Computed values

hexagonal PtSiTi (P6̄2m) by HISS (remark: doubtful: it includes the strain energy of another functional's geometry) → energy relative to the F-43m structure 47.64 meV/atom